InGaZnO4 in the amorphous phase, O atom (neighbours Zn at 1.94 Å (which has 4 O), Zn at 2.00 Å (5 O), Zn at 2.03 Å (5 O), In at 2.29 Å (6 O); 3.51 Å from the defect) at an O vacancy holding one H (charge -1; as H on metal; the missing O was bonded to 1 In, 1 Ga and 1 Zn; nearest metals Ga at 1.8 Å, Zn at 2.1 Å, In at 2.6 Å, Zn at 2.7 Å and Zn at 3.3 Å) by HSE06 on r²SCAN geometries (remark: such values missed their lab check; a learned potential made the glass; it may ionize in a larger cell; metals trap two of the electrons, and in HSE06 such forms are almost never as stable as charge +1; includes a lasting rearrangement of the glass) -> ¹⁷O quadrupolar coupling constant C_Q 3.11 MHz, electric field gradient asymmetry parameter 0.11
amorphous In-Ga-Zn oxide (In:Ga:Zn = 1:2:1), O atom (bonded to 1 In and 2 Ga; 1.57 Å from the defect) at interstitial H (charge +1; as a hydroxyl; nearest metals Ga at 2.5 Å, Ga at 2.5 Å, In at 2.6 Å, Ga at 2.9 Å and Ga at 3.3 Å) by HSE06 on r²SCAN geometries (remark: such values missed their lab check; a learned potential made the glass; the sign means little, as η is near 1) -> ¹⁷O quadrupolar coupling constant C_Q 3.06 MHz